Computed values

## orthorhombic BaIr in #62
DFT-r2SCAN results
b-axis lattice constant: 4.618 Å
density: 8.922 g/cm^3
mean nearest-neighbour distance: 2.800 Å
avg. distance from Ba to its 13 NNs: 3.701 Å